DFT results

- C5NTi3V3 (#123): MACE-MPA-0 (machine-learned potential) wavenumber of the lowest-lying optical phonon at the Brillouin zone centre (negative if imaginary) 124.7 cm⁻¹
- BaCaMo4O8 (#38): PET-OMat-S (machine-learned potential) (remark: doubtful: it relaxed to a cell whose proportions differ from the given one's by over 8%) wavenumber of the lowest-lying optical phonon at the Brillouin zone centre (negative if imaginary) 68.89 cm⁻¹
- Pb2Be2SSe3 (P3m1): DFT (r2SCAN) wavenumber of the lowest-lying optical phonon at the Brillouin zone centre (negative if imaginary) -25.34 cm⁻¹
- AgCuGaInTe4 (#82): DFT (PBEsol) wavenumber of the lowest-lying optical phonon at the Brillouin zone centre (negative if imaginary) 39.55 cm⁻¹